First-principles data

## trigonal Y3Te2Se (space group P-3m1)
DFT-LDA results
lowest q = 0 optical phonon frequency ν_opt (minus sign if imaginary): 92.41 cm^-1

## tetragonal ScBa2O3F (space group P4/nmm), lattice parameters set to Ba2YO3F values
DFT (PBEsol) results
lowest q = 0 optical phonon frequency ν_opt (minus sign if imaginary): 32.47 cm^-1
average ε∞: 3.810
polarization-averaged long-wavelength refractive index: 1.952
extraordinary minus ordinary refractive index: -0.063